We ran HSE06 on r²SCAN geometries on a Ga atom (neighbours O at 1.88, 1.89, 1.90, 1.95 and 2.01 Å; nearest metal Ga at 2.83 Å; 4.64 Å from the defect) at interstitial H (charge 0; as a hydroxyl; nearest metals Ga at 2.1 Å, Ga at 2.4 Å, In at 2.7 Å, Ga at 2.7 Å and Ga at 3.3 Å) in non-crystalline In-Ga oxide of metal composition In:Ga = 1:5 (remark: not checked against measurements; a learned potential made the glass; this method's Ga and In couplings were 30 to 70% too small in two measured radicals; the isotropic part lacks core polarization; this form is never the stable one in HSE06) and found that its isotropic ⁶⁹Ga hyperfine coupling is 96.0 MHz, its principal ⁶⁹Ga hyperfine value (smallest in size) is 93.0 MHz, its principal ⁶⁹Ga hyperfine value (middle in size) is 93.0 MHz and its principal ⁶⁹Ga hyperfine value (largest in size) is 103 MHz.
When a Ga atom (neighbours O at 1.78, 1.80, 1.84 and 1.88 Å; nearest metal Ga at 3.01 Å; 2.28 Å from the defect) at an O vacancy (charge +1; the missing O was bonded to 3 Ga; nearest metals Ga at 1.5 Å, Ga at 1.8 Å, Ga at 2.3 Å, Ga at 3.2 Å and Ga at 3.3 Å) in Ga2O3 with an amorphous structure is calculated with r²SCAN (remark: not checked against measurements; a learned potential made the glass; this method's Ga and In couplings were 30 to 70% too small in two measured radicals; the isotropic part lacks core polarization; this form is never the stable one in HSE06), the isotropic ⁶⁹Ga hyperfine coupling is -30.0 MHz, the principal ⁶⁹Ga hyperfine value (smallest in size) is -29.0 MHz, the principal ⁶⁹Ga hyperfine value (middle in size) is -30.2 MHz and the principal ⁶⁹Ga hyperfine value (largest in size) is -30.8 MHz.